Simulation summary

Li$_{4}$Ca$_{2}$MgSi$_{2}$N$_{6}$ [C2/m, monoclinic] by r²SCAN+rVV10 -> net moment 0.00 μB/atom
silver zinc tin sulfide(10-2) slab [Pc, monoclinic] by DFT (r2SCAN) -> surface energy 0.41 J/m2
Y$_{2}$Si$_{3}$O$_{9}$(10-10) slab [P6$_{3}$/mcm, hexagonal] by DFT (r2SCAN) -> adsorption energy of H2O -1.05 eV
KNaSe [Pnma, orthorhombic] by r²SCAN+rVV10 -> energy of formation -1.32 eV/atom
LiBa$_{7}$W$_{8}$O$_{32}$ [I-4, tetragonal] by DFT (r2SCAN) (remark: the magnetic order is undecided) -> largest atomic moment 0.07 μB, magnetisation 0.01 T, size of the spin polarisation at Fermi level 90 %, lead of parallel spins over the best other order 2 meV per magnetic atom
Ca$_{4}$Zr$_{4}$Ge$_{7}$RuO$_{28}$ [P1, triclinic] by hybrid DFT (HSE06) -> theoretical band gap 2.90 eV
ordered Mg$_{0.25}$Cd$_{0.25}$Zn$_{0.5}$Te [I-42m, tetragonal] by r²SCAN+rVV10 -> volume 31.0 Å³/atom
Rb$_{3}$YF$_{6}$ [Fm-3m, cubic] by r²SCAN+rVV10 -> theoretical band gap 6.58 eV
beryllium telluride [F-43m, cubic] by r²SCAN+rVV10 -> elongation of the equilibrium shape 1, flatness of the equilibrium shape 1, mean surface energy of the equilibrium shape 0.58 J/m², formation energy of a 5 nm particle -0.351 eV per atom, sphericity of the equilibrium shape 0.905
BaTeO3 [P21/m] by DFT (r2SCAN) -> net moment 0.00 μB/atom
TlCdI3 [Pnma], (001) surface by HSE06, as a correction to r²SCAN+rVV10 -> ionisation energy by HSE06 6.23 eV, electron affinity by HSE06 3.39 eV
Ta$_{2}$Cr [P4$_{2}$/mnm, tetragonal] by r²SCAN+rVV10 -> bulk modulus 181 GPa
NpH$_{3}$CPO$_{5}$ [P-1, triclinic] by hybrid DFT (HSE06) -> theoretical band gap 3.68 eV
Sb$_{3}$O$_{2}$F$_{5}$ [P2/c, monoclinic] by HSE06+D3 -> theoretical band gap 4.96 eV
melilite Sr$_{2}$CoSi$_{2}$O$_{7}$ by DFT (r2SCAN) -> theoretical band gap 2.35 eV
TiP-type HfAs(10-10) slab [P6$_{3}$/mmc, hexagonal] by DFT (r2SCAN) -> surface energy 1.20 J/m2
Li$_{3}$LaPt$_{2}$(311) slab [C2/m, monoclinic] by DFT (r2SCAN) -> surface energy 0.81 J/m2
barium tin oxide(10-1) slab [C2/c, monoclinic] by DFT (r2SCAN) (remark: about 1.1 eV less on a face of like energy) -> semilocal electron affinity 3.98 eV, semilocal ionisation energy 6.81 eV; vs experiment: BaSnO3 (Pm-3m): electron affinity = 3.91 eV, ionisation energy = 7.01 eV
CuInGeS4 [I-4] by HSE06+D3 -> theoretical least direct gap 2.50 eV, theoretical band gap with spin-orbit coupling 2.50 eV, density 4.36 g/cm³, energy above competing phases 0 meV/atom; vs experiment: CuInGeS4 (tetragonal): density = 4.0777 g/cm³ (calculated from lattice parameters, X-ray)
Tl$_{2}$ZnSnS$_{4}$ [I-42m, tetragonal] by r²SCAN+rVV10 -> density 6.16 g/cm³, energy above competing phases 30 meV/atom, cohesive energy 3.37 eV/atom
Mg$_{2}$AgGa$_{3}$(110) slab [Pmm2, orthorhombic] by DFT (r2SCAN) (remark: perhaps lowered by a distortion) -> surface energy 0.67 J/m2
InAsSe [Pbam, orthorhombic] by G0W0@r²SCAN (with r²SCAN's spin-orbit coupling added) -> theoretical least direct gap by G0W0 with spin-orbit coupling 1.56 eV, theoretical excess of the least direct gap over the band gap by G0W0 with spin-orbit coupling 0.15 eV
Si2BP [I-42d] by DFT (r2SCAN) -> bulk modulus 126 GPa
K$_{4}$BaNb$_{5}$O$_{15}$ [P4/mmm, tetragonal] by DFT (r2SCAN) -> energy of formation -2.86 eV/atom